Calculated properties

zinc-blende Si0.5Ge0.5(110) surface, slab thickness 11.7 Å, H-passivated
functional: LDA
EA: 3.67 eV

K5Ba2Sb3 (I4/mmm, tetragonal)
functional: PET-MAD-S 1.6 (machine-learned potential)
elastic modulus C44: 8.70 GPa
highest phonon frequency at q = 0 for the cell used in the calculation: 133.2 cm⁻¹